Calculated properties

Hf(SeO3)2 [P-3] / r2SCAN+rVV10 / density ρ: 5.34 g/cm^3 / decomposition energy (negative if stable): 29 meV per atom / E_coh: 5.06 eV per atom
Cr3O4 [I4_1/amd] / r2SCAN+U / density ρ: 5.02 g/cm^3 / decomposition energy (negative if stable): 81 meV per atom
TiNb2Al [Ama2] / r2SCAN / density ρ: 6.30 g/cm^3 / E_coh: 5.52 eV per atom / N(EF): 1.20 per eV per atom
CsRbMgHg2Te4 [Ima2] / r2SCAN+rVV10 / density ρ: 5.74 g/cm^3 / decomposition energy (negative if stable): 14 meV per atom / E_coh: 2.46 eV per atom
La12Rh6Bi [Im-3] / r2SCAN / density ρ: 7.31 g/cm^3 / decomposition energy (negative if stable): 24 meV per atom / E_coh: 5.01 eV per atom / N(EF): 0.57 per eV per atom
CdIn2GeN4 [I-42m] / r2SCAN+rVV10 / density ρ: 6.88 g/cm^3 / E_coh: 3.88 eV per atom
PbLa4Ti4O15 [P-3c1] / r2SCAN / density ρ: 6.72 g/cm^3 / decomposition energy (negative if stable): 31 meV per atom / E_coh: 6.74 eV per atom
Y3AlC3 [Pnma] / r2SCAN / density ρ: 4.99 g/cm^3 / decomposition energy (negative if stable): 98 meV per atom / E_coh: 5.96 eV per atom
NiWO4 [P-1] / r2SCAN+U / density ρ: 6.79 g/cm^3 / decomposition energy (negative if stable): 51 meV per atom
Pb2Re2O9 [P-1] / r2SCAN / density ρ: 6.36 g/cm^3 / decomposition energy (negative if stable): 10 meV per atom / E_coh: 5.22 eV per atom
WSeS [P-6m2] / r2SCAN+rVV10 / density ρ: 8.31 g/cm^3 / decomposition energy (negative if stable): 20 meV per atom / E_coh: 5.45 eV per atom
CaTa3O6 [Immm] / r2SCAN / density ρ: 9.37 g/cm^3 / decomposition energy (negative if stable): 17 meV per atom / E_coh: 7.24 eV per atom / N(EF): 0.26 per eV per atom
HgGa2SiAs4 [I-4] / r2SCAN / density ρ: 5.92 g/cm^3 / decomposition energy (negative if stable): 52 meV per atom / E_coh: 3.00 eV per atom
Y4ZrRh2N [C2/c] / PBEsol / density ρ: 6.64 g/cm^3 / decomposition energy (negative if stable): 61 meV per atom / N(EF): 0.75 per eV per atom
(PH4)Cl·3HF [R3] / r2SCAN+rVV10 / density ρ: 1.47 g/cm^3 / decomposition energy (negative if stable): 66 meV per atom / E_coh: 2.92 eV per atom
Ge2TeI2 [R-3m] / r2SCAN+rVV10 / density ρ: 5.51 g/cm^3 / decomposition energy (negative if stable): 34 meV per atom / E_coh: 2.88 eV per atom